Relaxed structures from a DFT study of Ge on As's site at the As core of the 30° Shockley partial in GaAs (F-43m)

They can include metastable forms and reference structures, such as a clean host or a free molecule. Learned potentials proposed many of the starting structures, and made any amorphous part.

The defect in the dipole's cell (As287Ga288Ge, charge -3), relaxed in r2SCAN:
576
Lattice="21.4436 -19.6645 0.9696 20.3312 19.6645 -0.8532 0 0 16.0337" pbc="T T T"
As 12.492 9.404 -0.359
Ga 28.728 10.239 -0.286
As 17.194 6.129 -0.185
As 24.153 6.126 -0.153
Ga 19.511 6.941 -0.152
Ga 26.458 6.945 -0.206
As 19.488 9.395 -0.163
As 26.43 9.393 -0.208
Ga 14.825 10.213 -0.233
Ga 21.805 10.212 -0.156
As 14.851 12.675 -0.205
Ga 17.25 3.673 -0.121
Ga 24.216 3.675 -0.1
As 21.808 12.664 -0.119
Ga 17.183 13.486 -0.131
Ga 24.122 13.489 -0.143
As 24.148 15.937 -0.065
Ga 15.196 0.394 0.037
As 17.242 15.942 -0.045
Ga 19.573 16.775 -0.016
As 12.957 -0.454 0.13
Ga 26.857 -2.857 0.237
Ga 12.968 -2.914 0.276
As 29.293 -6.936 0.405
Ga 10.742 -6.292 0.449
As 31.639 -3.583 0.395
Ga 31.621 -6.066 0.496
As 10.746 -3.901 0.476
As 8.399 -7 0.603
Ga 6.122 -2.879 0.749
Ga 33.997 -2.805 0.862
As 6.155 -0.421 0.941
Ga 3.918 0.417 0.975
As 41.186 -0.425 1.101
Ga 38.911 0.413 1.161
As 4.226 2.87 1.224
As 34.157 -0.362 1.279
Ga 6.605 3.649 1.327
As 6.643 6.123 1.393
Ga 34.489 3.75 1.507
As 34.528 6.19 1.536
Ga 8.987 6.917 1.569
Ga 11.326 10.251 1.619
As 11.441 2.801 1.695
As 32.187 2.998 1.675
As 13.694 6.133 1.723
Ga 29.909 7.003 1.671
As 29.896 9.436 1.693
Ga 13.737 3.67 1.799
Ga 27.676 3.684 1.85
As 27.622 6.138 1.79
Ga 16.015 6.947 1.805
As 16.001 9.405 1.785
As 22.961 9.39 1.844
Ga 18.325 10.216 1.839
Ga 25.271 10.208 1.806
As 25.265 12.651 1.84
Ge 9.584 -0.631 1.897
As 18.437 2.856 1.906
As 25.38 2.858 1.91
Ga 20.741 3.672 1.917
As 20.68 6.124 1.86
Ga 22.99 6.94 1.852
As 18.338 12.671 1.876
Ga 20.659 13.49 1.896
As 23.218 -0.419 2.049
As 30.038 -0.405 1.954
Ga 18.598 0.404 2.049
Ga 25.515 0.405 2.01
As 20.702 15.943 1.979
Ga 23.022 16.779 1.963
As 16.323 -0.422 2.075
Ga 11.742 0.36 2.088
As 18.724 -16.788 2.212
Ga 21.042 -15.96 2.186
As 21.043 -3.686 2.19
Ga 16.412 -2.874 2.2
Ga 23.352 -2.871 2.192
As 21.108 -13.503 2.257
Ga 16.501 -12.667 2.313
Ga 23.433 -12.689 2.274
As 16.504 -10.219 2.333
As 23.452 -10.229 2.296
Ga 18.813 -9.405 2.291
Ga 25.779 -9.42 2.347
As 18.79 -6.953 2.272
As 25.767 -6.96 2.313
Ga 14.165 -6.16 2.333
Ga 21.1 -6.139 2.258
As 14.131 -3.714 2.279
As 28.049 -3.678 2.285
Ga 30.369 -2.819 2.321
Ga 11.892 -9.462 2.445
Ga 28.092 -6.135 2.382
Ga 9.578 -2.986 2.441
Ga 32.165 0.658 2.376
As 30.449 -10.263 2.489
As 11.887 -7.041 2.452
As 32.79 -6.934 2.536
Ga 7.237 -6.184 2.627
As 7.26 -3.762 2.695
Ga 35.131 -6.15 2.758
As 35.185 -3.691 2.844
Ga 37.542 -2.89 2.941
Ga 7.563 0.333 2.9
As 2.786 -0.422 2.966
Ga 0.522 0.416 3.029
As 37.777 -0.436 3.152
Ga 35.499 0.367 3.248
As 7.798 2.8 3.326
As 35.613 2.856 3.462
Ga 10.174 3.563 3.627
As 10.167 6.063 3.6
Ga 33.381 6.999 3.563
Ga 31.082 3.855 3.69
As 31.051 6.267 3.68
Ga 12.489 6.928 3.7
As 12.494 9.407 3.65
Ga 28.739 10.238 3.719
As 14.941 2.85 3.84
As 28.839 2.866 3.842
As 17.195 6.13 3.824
Ga 26.463 6.956 3.801
As 19.491 9.397 3.845
As 26.434 9.402 3.798
Ga 14.824 10.221 3.777
As 14.845 12.685 3.807
As 21.914 2.854 3.933
Ga 17.249 3.673 3.89
Ga 24.214 3.674 3.909
As 24.158 6.127 3.855
Ga 19.511 6.942 3.857
Ga 21.808 10.216 3.852
As 21.816 12.668 3.887
Ga 17.178 13.49 3.884
Ga 24.131 13.497 3.859
As 24.174 15.945 3.932
Ga 22.053 0.402 4.044
Ga 28.91 0.385 3.979
As 17.231 15.945 3.977
Ga 19.563 16.776 4.001
As 12.878 -0.432 4.129
As 19.762 -0.415 4.068
As 26.626 -0.419 4.058
Ga 15.137 0.396 4.053
As 22.182 -16.786 4.182
Ga 17.577 -15.963 4.235
Ga 24.525 -15.965 4.204
As 17.575 -3.687 4.214
As 24.53 -3.692 4.222
Ga 19.872 -2.868 4.184
As 17.641 -13.504 4.301
As 24.589 -13.504 4.279
Ga 19.954 -12.685 4.27
As 19.968 -10.228 4.294
Ga 15.349 -9.404 4.349
Ga 22.285 -9.413 4.296
As 15.326 -6.959 4.336
As 22.267 -6.957 4.273
Ga 17.627 -6.137 4.277
Ga 24.586 -6.146 4.3
Ga 12.944 -2.887 4.264
Ga 26.845 -2.864 4.254
Ga 26.933 -12.709 4.359
As 13.05 -10.235 4.44
As 26.955 -10.237 4.365
As 29.297 -6.936 4.412
Ga 10.722 -6.205 4.449
As 10.692 -3.791 4.447
As 31.655 -3.582 4.4
Ga 29.287 -9.414 4.467
Ga 31.626 -6.067 4.502
As 8.402 -6.993 4.604
Ga 6.156 -2.862 4.725
Ga 34.036 -2.844 4.856
As 6.276 -0.411 4.885
Ga 4.012 0.404 4.95
Ga 32.25 0.654 4.86
As 41.143 -0.423 5.139
Ga 38.861 0.412 5.208
As 4.246 2.865 5.224
As 34.37 -0.43 5.278
Ga 6.627 3.631 5.322
As 6.653 6.112 5.4
Ga 34.51 3.756 5.486
As 34.537 6.194 5.545
As 32.226 2.979 5.639
Ga 8.993 6.913 5.568
Ga 11.326 10.252 5.627
As 9.445 -0.585 5.696
As 11.416 2.777 5.705
As 13.685 6.119 5.73
Ga 29.904 7.019 5.711
As 29.893 9.451 5.716
Ga 13.718 3.65 5.806
Ga 27.668 3.691 5.828
As 27.618 6.146 5.8
Ga 16.007 6.939 5.811
As 15.999 9.399 5.791
Ga 18.324 10.211 5.846
Ga 25.277 10.22 5.813
As 25.275 12.665 5.846
As 30.239 -0.349 5.948
As 18.435 2.858 5.916
As 25.374 2.859 5.919
Ga 20.741 3.672 5.927
As 20.683 6.127 5.869
Ga 22.993 6.944 5.858
As 22.966 9.396 5.851
As 18.343 12.667 5.881
Ga 20.665 13.49 5.9
Ga 25.479 0.406 6.047
As 20.717 15.943 5.981
Ga 23.041 16.78 5.957
As 16.302 -0.417 6.078
As 23.192 -0.421 6.076
Ga 11.617 0.319 6.104
Ga 18.584 0.405 6.056
As 18.714 -16.788 6.225
Ga 21.037 -15.961 6.197
As 21.038 -3.686 6.205
Ga 16.396 -2.869 6.207
Ga 23.346 -2.872 6.205
As 21.106 -13.503 6.267
Ga 16.507 -12.662 6.32
Ga 23.432 -12.686 6.283
As 16.505 -10.214 6.346
As 23.454 -10.226 6.304
Ga 18.813 -9.402 6.303
As 18.788 -6.951 6.286
As 25.777 -6.952 6.319
Ga 14.155 -6.14 6.341
Ga 21.097 -6.139 6.27
As 14.108 -3.694 6.278
As 28.073 -3.659 6.29
Ga 30.398 -2.782 6.32
Ga 25.783 -9.415 6.353
As 11.868 -6.998 6.449
Ga 28.104 -6.123 6.388
As 30.451 -10.266 6.496
Ga 11.882 -9.428 6.454
As 32.787 -6.933 6.548
Ga 9.552 -2.869 6.452
Ga 7.248 -6.16 6.627
As 7.261 -3.73 6.699
Ga 35.127 -6.148 6.778
As 35.171 -3.688 6.88
As 2.837 -0.421 6.94
Ga 37.524 -2.879 6.962
Ga 7.6 0.31 6.978
Ga 0.567 0.415 7.017
As 37.697 -0.419 7.207
Ga 35.407 0.444 7.336
As 7.806 2.789 7.339
As 35.599 2.901 7.481
Ga 10.17 3.571 7.635
As 10.166 6.068 7.608
Ga 33.375 6.999 7.569
Ga 31.083 3.737 7.675
As 31.071 6.187 7.678
Ga 12.488 6.927 7.706
As 12.495 9.406 7.658
Ga 28.731 10.261 7.728
As 14.93 2.848 7.849
As 28.812 2.89 7.839
As 17.191 6.129 7.832
Ga 26.459 6.955 7.811
As 26.434 9.405 7.807
Ga 14.827 10.215 7.784
As 14.854 12.677 7.813
Ga 28.996 0.445 7.912
As 21.913 2.854 7.945
Ga 17.24 3.671 7.897
Ga 24.215 3.678 7.919
As 24.154 6.13 7.865
Ga 19.509 6.941 7.865
As 19.49 9.396 7.854
Ga 21.808 10.216 7.86
As 21.816 12.669 7.896
Ga 17.186 13.488 7.887
Ga 24.132 13.498 7.866
As 24.169 15.947 7.942
As 26.698 -0.408 8.032
As 17.249 15.943 7.974
Ga 19.583 16.775 8.003
As 12.832 -0.428 8.137
As 19.73 -0.415 8.086
Ga 15.101 0.393 8.054
Ga 22.024 0.401 8.064
As 22.194 -16.786 8.183
Ga 24.536 -15.966 8.198
As 17.556 -3.683 8.225
As 24.54 -3.685 8.227
Ga 19.858 -2.868 8.194
Ga 17.58 -15.959 8.25
As 17.642 -13.501 8.311
As 24.594 -13.505 8.283
Ga 19.956 -12.684 8.28
As 19.973 -10.227 8.302
Ga 22.29 -9.412 8.304
As 15.311 -6.951 8.345
As 22.273 -6.955 8.28
Ga 17.616 -6.134 8.287
Ga 24.593 -6.142 8.305
Ga 12.932 -2.876 8.279
Ga 26.858 -2.857 8.254
Ga 26.936 -12.708 8.357
As 13.034 -10.221 8.449
As 26.955 -10.237 8.37
Ga 15.339 -9.4 8.358
As 29.294 -6.938 8.421
As 31.64 -3.584 8.412
Ga 29.287 -9.416 8.472
Ga 10.709 -6.163 8.453
Ga 31.621 -6.068 8.513
As 10.668 -3.741 8.453
As 8.398 -6.973 8.61
Ga 6.15 -2.869 8.741
Ga 33.996 -2.807 8.879
As 6.261 -0.414 8.929
Ga 3.997 0.408 8.957
As 41.202 -0.426 9.131
Ga 38.923 0.411 9.186
As 4.242 2.868 9.229
As 34.155 -0.364 9.297
Ga 6.618 3.644 9.314
As 6.649 6.12 9.403
Ga 34.49 3.748 9.523
As 34.531 6.188 9.551
Ga 8.991 6.916 9.575
Ga 11.327 10.25 9.635
As 11.409 2.785 9.716
As 32.188 2.999 9.691
As 13.683 6.12 9.74
Ga 29.91 7.015 9.687
As 29.892 9.452 9.707
As 9.427 -0.564 9.8
Ga 13.713 3.652 9.816
As 27.624 6.145 9.806
Ga 16.006 6.938 9.821
As 15.999 9.399 9.802
Ga 25.274 10.218 9.822
As 18.425 2.855 9.924
As 25.382 2.861 9.926
Ga 20.734 3.669 9.935
Ga 27.678 3.689 9.866
As 20.677 6.123 9.878
Ga 22.989 6.942 9.869
As 22.964 9.394 9.86
Ga 18.324 10.213 9.855
As 18.343 12.671 9.892
As 25.271 12.664 9.855
Ga 20.666 13.492 9.911
As 30.039 -0.406 9.969
Ga 25.518 0.407 10.025
As 20.72 15.947 9.996
Ga 23.046 16.782 9.973
As 16.242 -0.413 10.104
As 23.222 -0.419 10.064
Ga 11.603 0.334 10.132
Ga 18.542 0.402 10.073
As 18.73 -16.789 10.229
Ga 21.048 -15.963 10.2
As 21.043 -3.686 10.205
Ga 16.379 -2.864 10.221
Ga 23.353 -2.871 10.209
As 21.112 -13.505 10.274
Ga 16.503 -12.666 10.328
Ga 23.436 -12.69 10.288
As 16.506 -10.218 10.347
As 23.454 -10.231 10.312
Ga 18.815 -9.405 10.307
As 18.791 -6.953 10.287
As 25.769 -6.96 10.327
Ga 21.101 -6.139 10.274
As 14.087 -3.685 10.298
As 28.05 -3.679 10.301
Ga 30.37 -2.819 10.337
Ga 25.781 -9.42 10.359
Ga 14.143 -6.132 10.354
Ga 28.093 -6.136 10.397
Ga 32.165 0.659 10.392
As 30.451 -10.264 10.504
Ga 11.87 -9.395 10.463
As 11.841 -6.951 10.47
Ga 9.534 -2.856 10.48
As 32.791 -6.934 10.553
Ga 7.245 -6.17 10.64
As 7.259 -3.742 10.709
Ga 35.132 -6.15 10.775
As 35.187 -3.691 10.862
Ga 37.545 -2.892 10.957
As 2.858 -0.417 10.973
Ga 0.571 0.412 11.046
Ga 7.563 0.367 10.972
As 37.777 -0.438 11.169
Ga 35.499 0.366 11.264
As 7.782 2.824 11.346
As 35.616 2.854 11.476
Ga 10.156 3.574 11.639
As 10.162 6.069 11.62
Ga 33.379 7.005 11.567
Ga 31.083 3.856 11.704
As 31.051 6.27 11.693
Ga 12.486 6.923 11.718
As 12.493 9.404 11.668
Ga 28.74 10.242 11.737
As 17.186 6.122 11.842
Ga 26.464 6.959 11.817
As 26.435 9.407 11.816
Ga 14.823 10.218 11.793
As 14.846 12.683 11.823
As 14.919 2.843 11.861
As 21.914 2.854 11.948
As 28.841 2.867 11.857
Ga 17.236 3.663 11.909
Ga 24.215 3.675 11.924
As 24.159 6.128 11.87
Ga 19.505 6.937 11.875
As 19.489 9.393 11.861
Ga 21.807 10.214 11.869
As 21.818 12.668 11.905
Ga 17.18 13.489 11.899
Ga 24.135 13.494 11.879
Ga 28.911 0.386 11.994
As 17.235 15.945 11.993
As 24.176 15.947 11.958
Ga 19.569 16.776 12.013
As 19.757 -0.417 12.067
As 26.629 -0.42 12.071
Ga 15.041 0.391 12.101
Ga 22.049 0.402 12.052
As 22.193 -16.787 12.196
Ga 24.534 -15.968 12.208
As 17.568 -3.688 12.22
As 24.532 -3.693 12.236
Ga 19.867 -2.869 12.195
As 12.736 -0.433 12.208
Ga 17.58 -15.965 12.25
As 17.644 -13.506 12.315
As 24.594 -13.507 12.294
Ga 19.957 -12.687 12.285
As 19.971 -10.23 12.308
Ga 22.288 -9.415 12.311
As 15.323 -6.956 12.341
As 22.269 -6.959 12.288
Ga 17.625 -6.137 12.287
Ga 24.588 -6.147 12.315
Ga 12.921 -2.877 12.312
Ga 26.847 -2.865 12.27
Ga 26.933 -12.702 12.363
As 13.046 -10.225 12.432
As 26.955 -10.233 12.377
Ga 15.348 -9.401 12.359
As 29.297 -6.935 12.428
As 31.655 -3.583 12.416
Ga 29.288 -9.413 12.481
Ga 10.681 -6.124 12.496
Ga 31.627 -6.067 12.518
As 10.628 -3.671 12.517
As 8.391 -6.985 12.625
Ga 6.169 -2.898 12.759
Ga 34.035 -2.844 12.871
As 6.334 -0.438 12.933
Ga 32.248 0.655 12.875
Ga 4.05 0.41 12.986
As 41.155 -0.423 13.141
Ga 38.869 0.413 13.217
As 4.247 2.872 13.242
As 34.367 -0.43 13.293
Ga 6.608 3.671 13.332
As 6.646 6.138 13.413
Ga 34.51 3.755 13.496
As 34.537 6.194 13.548
Ga 8.991 6.922 13.587
Ga 11.326 10.253 13.644
As 11.376 2.768 13.736
As 32.225 2.979 13.653
Ga 29.904 7.014 13.726
As 29.893 9.446 13.731
Ga 13.705 3.63 13.832
Ga 27.668 3.69 13.843
As 13.672 6.104 13.752
As 27.618 6.143 13.815
Ga 15.999 6.928 13.83
As 15.994 9.391 13.808
Ga 25.273 10.211 13.833
As 18.437 2.855 13.929
As 25.374 2.858 13.934
Ga 20.743 3.67 13.942
As 20.681 6.124 13.884
Ga 22.992 6.94 13.874
As 22.963 9.391 13.868
Ga 18.32 10.206 13.863
As 18.34 12.663 13.897
As 25.265 12.656 13.871
Ga 20.663 13.487 13.918
As 30.238 -0.348 13.964
As 20.713 15.942 13.998
Ga 23.035 16.779 13.982
As 16.312 -0.424 14.068
As 23.195 -0.423 14.082
Ga 18.593 0.403 14.053
Ga 25.481 0.404 14.059
As 18.718 -16.787 14.24
Ga 21.041 -15.962 14.211
As 21.04 -3.688 14.213
Ga 16.402 -2.876 14.219
Ga 23.348 -2.874 14.218
As 21.108 -13.504 14.282
Ga 16.507 -12.664 14.331
Ga 23.434 -12.687 14.297
As 23.455 -10.227 14.32
Ga 18.815 -9.405 14.315
As 18.79 -6.954 14.294
As 25.777 -6.952 14.336
Ga 21.099 -6.141 14.283
As 14.116 -3.71 14.292
As 28.073 -3.659 14.306
Ga 30.398 -2.782 14.336
Ga 11.58 0.341 14.272
As 16.507 -10.217 14.354
Ga 11.884 -9.443 14.448
Ga 25.783 -9.415 14.37
As 11.873 -7.014 14.437
Ga 14.161 -6.155 14.352
Ga 28.104 -6.122 14.404
As 30.45 -10.26 14.514
As 32.787 -6.932 14.564
Ga 9.54 -2.973 14.64
Ga 7.241 -6.191 14.659
As 7.236 -3.761 14.75
Ga 35.127 -6.147 14.794
As 35.17 -3.687 14.896
Ga 37.523 -2.878 14.975
As 2.833 -0.419 14.954
Ga 0.561 0.416 15.023
Ga 7.362 0.385 15.025
As 37.695 -0.417 15.214
As 9.531 -0.619 15.328
Ga 35.404 0.447 15.348
As 7.761 2.828 15.352
As 35.597 2.905 15.496
As 10.155 6.07 15.63
Ga 33.379 6.985 15.575
Ga 10.157 3.577 15.672
Ga 31.082 3.733 15.691
As 31.071 6.182 15.693
Ga 12.484 6.925 15.728
Ga 28.994 0.443 15.929
As 14.944 2.844 15.867
As 28.81 2.887 15.856
As 26.695 -0.408 16.049
As 21.915 2.852 15.959
As 19.746 -0.418 16.084
Ga 22.036 0.399 16.072
As 22.19 -16.786 16.202
Ga 24.53 -15.966 16.223
As 17.571 -3.691 16.232
As 24.539 -3.686 16.243
Ga 19.868 -2.87 16.205
Ga 17.579 -15.958 16.265
As 17.64 -13.5 16.326
As 24.591 -13.505 16.301
Ga 19.955 -12.684 16.295
As 19.971 -10.227 16.318
Ga 22.288 -9.412 16.32
As 22.272 -6.955 16.296
Ga 17.624 -6.142 16.298
Ga 24.592 -6.143 16.322
Ga 26.931 -12.703 16.381
As 13.04 -10.241 16.445
As 26.953 -10.234 16.389
Ga 15.344 -9.413 16.369
As 15.322 -6.967 16.353
Ga 29.286 -9.413 16.492
